{"compound": "NaTaTe2", "space_group": "P21/m", "method": "r2SCAN+rVV10", "cohesion energy [eV atom⁻¹]": 4.26, "DOS(EF) [per eV per atom]": 0.221}